{"formula": "Be4OF6", "sg": "R3, rhombohedral", "xc": "DD-r2SCANH", "excess of the least direct gap over the band gap by DD-r2SCANH [eV]": 0.04}
{"formula": "wurtzite beryllium oxide", "sg": "P63mc, hexagonal", "xc": "DD-r2SCANH", "excess of the least direct gap over the band gap by DD-r2SCANH [eV]": 0.00}
{"formula": "Ca2SiP4", "sg": "I-42d, tetragonal", "xc": "DD-r2SCANH", "excess of the least direct gap over the band gap by DD-r2SCANH [eV]": 0.00}
{"formula": "cubic strontium germanate", "xc": "DD-r2SCANH with spin-orbit coupling", "excess of the least direct gap over the band gap by DD-r2SCANH [eV]": 0.69}
{"formula": "NaBaAsO4", "sg": "P3m1, trigonal", "xc": "DD-r2SCANH with spin-orbit coupling", "excess of the least direct gap over the band gap by DD-r2SCANH [eV]": 0.00}
{"formula": "Rb2GeBr6", "sg": "Fm-3m, cubic", "xc": "DD-r2SCANH with spin-orbit coupling", "excess of the least direct gap over the band gap by DD-r2SCANH [eV]": 0.00}
{"formula": "Li4Cu2Se3", "sg": "I-4m2, tetragonal", "xc": "DD-r2SCANH with spin-orbit coupling", "excess of the least direct gap over the band gap by DD-r2SCANH [eV]": 0.00}
{"formula": "high-temperature monoclinic bismuth phosphate", "xc": "DD-r2SCANH with spin-orbit coupling", "excess of the least direct gap over the band gap by DD-r2SCANH [eV]": 0.13}
{"formula": "K2Se3", "sg": "P21212", "xc": "DD-r2SCANH with spin-orbit coupling", "excess of the least direct gap over the band gap by DD-r2SCANH [eV]": 0.00}
{"formula": "lanthanum metaborate", "sg": "R3, rhombohedral", "xc": "DD-r2SCANH with spin-orbit coupling", "excess of the least direct gap over the band gap by DD-r2SCANH [eV]": 0.10}
{"formula": "SrGaO(BO3)", "sg": "R3, rhombohedral", "xc": "DD-r2SCANH with spin-orbit coupling", "excess of the least direct gap over the band gap by DD-r2SCANH [eV]": 0.10}
{"formula": "CsTl2LaF6", "sg": "P-3m1, trigonal", "xc": "DD-r2SCANH with spin-orbit coupling", "excess of the least direct gap over the band gap by DD-r2SCANH [eV]": 0.18}
{"formula": "CsMg4P3", "sg": "P4/mmm, tetragonal", "xc": "DD-r2SCANH with spin-orbit coupling", "excess of the least direct gap over the band gap by DD-r2SCANH [eV]": 0.06}
{"formula": "Li4VO4F", "sg": "P21", "xc": "DD-r2SCANH", "excess of the least direct gap over the band gap by DD-r2SCANH [eV]": 0.01}
{"formula": "BaCa2(O2)3", "sg": "P63/mcm, hexagonal", "xc": "DD-r2SCANH with spin-orbit coupling", "excess of the least direct gap over the band gap by DD-r2SCANH [eV]": 0.00}
{"formula": "Cs3LiS2", "sg": "P21/m, monoclinic", "xc": "DD-r2SCANH with spin-orbit coupling", "excess of the least direct gap over the band gap by DD-r2SCANH [eV]": 0.02}
{"formula": "NaLuSe2", "sg": "R-3m, rhombohedral", "xc": "DD-r2SCANH with spin-orbit coupling", "excess of the least direct gap over the band gap by DD-r2SCANH [eV]": 1.24}
{"formula": "Li2PdO3", "sg": "C2/m, monoclinic", "xc": "DD-r2SCANH with spin-orbit coupling", "excess of the least direct gap over the band gap by DD-r2SCANH [eV]": 0.17}
{"formula": "Sr2SiP4", "sg": "I-42d", "xc": "DD-r2SCANH with spin-orbit coupling", "excess of the least direct gap over the band gap by DD-r2SCANH [eV]": 0.09}
{"formula": "cubic cesium potassium antimonide", "xc": "DD-r2SCANH with spin-orbit coupling", "excess of the least direct gap over the band gap by DD-r2SCANH [eV]": 0.00}
{"formula": "AgAuBr4", "sg": "C2/c, monoclinic", "xc": "DD-r2SCANH with spin-orbit coupling", "excess of the least direct gap over the band gap by DD-r2SCANH [eV]": 0.27}
{"formula": "K2PdO2", "sg": "Immm, orthorhombic", "xc": "DD-r2SCANH with spin-orbit coupling", "excess of the least direct gap over the band gap by DD-r2SCANH [eV]": 0.20}
{"formula": "K3InBr3Cl", "sg": "Pm-3m, cubic", "xc": "DD-r2SCANH with spin-orbit coupling", "excess of the least direct gap over the band gap by DD-r2SCANH [eV]": 0.00}
{"formula": "Cs2PbHgF6", "sg": "Fm-3m, cubic", "xc": "DD-r2SCANH with spin-orbit coupling", "excess of the least direct gap over the band gap by DD-r2SCANH [eV]": 0.86}